Simulation summary

KCuRh2Se4 (space group Cmcm, no. 63) by r²SCAN+rVV10 -> heat of formation -0.4 eV/atom
La4Ge2N (space group I4/mmm, no. 139) by DFT-r2SCAN -> heat of formation -1.0 eV/atom
LiBiMg7Sn3O16 (space group P2, no. 3) by DFT-r2SCAN -> heat of formation -2.3 eV/atom
Ca5Sn2As6 (space group P2/m) by DFT-r2SCAN -> heat of formation -1.0 eV/atom
Li2Hf3N4 (space group P63/mmc, no. 194) by DFT-r2SCAN -> heat of formation -1.6 eV/atom
Hf2TaWC4 (space group Pmmn, no. 59) by DFT-PBEsol -> heat of formation -0.7 eV/atom
PrNiGe3 (space group I4mm, no. 107) by DFT (LDA) -> heat of formation -0.6 eV/atom
GaCrSe3 (space group R3m, no. 160) by r²SCAN+rVV10 -> heat of formation -0.8 eV/atom
TaAu2 (space group I4/mmm, no. 139) by DFT-r2SCAN -> heat of formation -0.1 eV/atom
SrNi2In3 (space group P6/mmm) by DFT-r2SCAN -> heat of formation -0.3 eV/atom
Y5MnGa3 (space group P63/mcm, no. 193) by DFT-r2SCAN -> heat of formation -0.4 eV/atom
ZrZnGa22As24 (space group Imm2) by DFT-r2SCAN -> heat of formation -0.4 eV/atom
CsAlTe2 (space group I-42d, no. 122) by r²SCAN+rVV10 -> heat of formation -0.9 eV/atom
Mo4Zn3Al8Si (space group P4/mmm, no. 123) by DFT-r2SCAN -> heat of formation -0.3 eV/atom
Na6Bi2O (space group R-3, no. 148) by r²SCAN+rVV10 -> heat of formation -0.7 eV/atom
RbY3(CN2)5 (space group P21/m, no. 11) by DFT-r2SCAN -> heat of formation -0.9 eV/atom